Ti2NbSn [Cmcm], (110) surface, 10.4 Å film by vdW-DF3-opt2 => N(E) within ~0.2 eV of EF 1.069 states/eV per atom
NiRhZn2(110) [Fm-3m, #225], 8.2 Å thick film by PBEsol => N(E) within ~0.2 eV of EF 0.540 states/eV per atom
Pd2TaZn(110) [P4/mmm, #123], 4.0 Å thick film by HSE06 => N(E) within ~0.2 eV of EF 0.520 states/eV per atom
Nb5Cu [P4/mmm] by PBEsol => N(E) within ~0.2 eV of EF 0.974 states/eV per atom
Ga2NbV2(001) [C2/m, #12], 9.7 Å thick film by HSE06 => N(E) within ~0.2 eV of EF 0.309 states/eV per atom, spin polarisation near the Fermi level 2.88 %, largest single-site spin moment (m_max) 2.422 μB
AlB3P2As2 [P3m1] by OFR2 => N(E) within ~0.2 eV of EF 0.131 states/eV per atom
AlMg2Pd4Y(11-20) [R-3m, #166], 4.5 Å thick film by r²SCAN+D3(BJ) => N(E) within ~0.2 eV of EF 0.511 states/eV per atom
Ru2Ni2Cu3 [R3m], (11-20) surface, 6.4 Å film by HISS => N(E) within ~0.2 eV of EF 0.271 states/eV per atom, spin polarisation near the Fermi level -18.94 %, largest single-site spin moment (m_max) 1.824 μB
Co3GeMn2(10-10) [P-3m1, #164], 3.5 Å thick film by PBEsol => N(E) within ~0.2 eV of EF 1.246 states/eV per atom, spin polarisation near the Fermi level -32.12 %, largest single-site spin moment (m_max) 3.618 μB
Au2BaMgZn(100) [I-4m2, #119], 8.7 Å thick film by TM (remark: doubtful) => N(E) within ~0.2 eV of EF 0.562 states/eV per atom
Ag5La4Sr, slab model of the (110) surface, thickness ~8 Å, Cd replacing the outermost Ag atoms by r2SCAN => N(E) within ~0.2 eV of EF 1.183 states/eV per atom
Se4Ti5(101) [I4/m, #87], 6.5 Å thick film by r2SCAN => N(E) within ~0.2 eV of EF 0.950 states/eV per atom
fluorite-type AuIn2(311), 11.8 Å thick film by LDA => N(E) within ~0.2 eV of EF 0.467 states/eV per atom
AsMoNi [P-62m, #189] by r2SCAN => N(E) within ~0.2 eV of EF 0.778 states/eV per atom
AuNiSbSn(11-20) [P3m1, #156], 8.2 Å thick film by PBEsol => N(E) within ~0.2 eV of EF 0.608 states/eV per atom
AgCa2Y [P4mm, #99] by PBEsol => N(E) within ~0.2 eV of EF 1.090 states/eV per atom, ⟨vF⟩ 2.488 10⁵ m/s, G_Hill 18.20 GPa, Hill-averaged Young's modulus 45.71 GPa, C11 61.40 GPa, C12 14.84 GPa
AlCuZn2 [I4/mmm, #139] by v2-sregTM => N(E) within ~0.2 eV of EF 0.319 states/eV per atom, ⟨vF⟩ 10.92 10⁵ m/s
CaLa2Mg(110) [P4/mmm, #123], 5.7 Å thick film by r²SCAN+D3(BJ)-ATM (remark: doubtful) => N(E) within ~0.2 eV of EF 0.997 states/eV per atom
Pt5Ni4 [C2/m] by PBEsol => N(E) within ~0.2 eV of EF 1.599 states/eV per atom, spin polarisation near the Fermi level -41.15 %, largest single-site spin moment (m_max) 0.706 μB
MnPdS2 [R-3m, #166] by vdW-DF-C09 => N(E) within ~0.2 eV of EF 0.581 states/eV per atom, ⟨vF⟩ 2.951 10⁵ m/s, spin polarisation near the Fermi level 38.02 %, largest single-site spin moment (m_max) 1.999 μB
NbTe8V3 [R-3m, #166], atomically thin sheet, 2 layers thick by HSE06+D3(BJ) => N(E) within ~0.2 eV of EF 0.252 states/eV per atom, spin polarisation near the Fermi level 21.14 %, largest single-site spin moment (m_max) 2.102 μB
SrMg4Ga2 [Cmmm] by r2SCAN => N(E) within ~0.2 eV of EF 0.391 states/eV per atom
Rh8V(110) [I4/mmm, #139], 11.3 Å thick film by HSEsol => N(E) within ~0.2 eV of EF 0.899 states/eV per atom
IrRhSi2Zn4 [P-6m2, #187] by r²SCAN+SOC => N(E) within ~0.2 eV of EF 0.174 states/eV per atom
AgIrMoW(001) [Pmma, #51], 9.8 Å thick film by r2SCAN => N(E) within ~0.2 eV of EF 0.908 states/eV per atom
BaMo3Te3(0001) [P63/m, #176], 9.1 Å thick film by PBEsol => N(E) within ~0.2 eV of EF 0.376 states/eV per atom
GaPd4Y5 [P4/mmm, #123] by r2SCAN => N(E) within ~0.2 eV of EF 0.546 states/eV per atom
CuPt4Sn(100) [C2/m, #12], 8.8 Å thick film by TASK => N(E) within ~0.2 eV of EF 0.597 states/eV per atom
Au3CuIn, (100) film, about 8 Å thick (on the ordered crystal's own axes), with Ga for the outermost In by r2SCAN => N(E) within ~0.2 eV of EF 0.303 states/eV per atom
ScVB4 [P6/mmm], (11-20) surface, 7.6 Å film by r2SCAN => N(E) within ~0.2 eV of EF 0.394 states/eV per atom
LaPd4Sn6 [I-42m], (001) surface, 15.0 Å film by PBEsol => N(E) within ~0.2 eV of EF 0.484 states/eV per atom
AgCuSb [P4/nmm] by r²SCAN+SOC => N(E) within ~0.2 eV of EF 0.326 states/eV per atom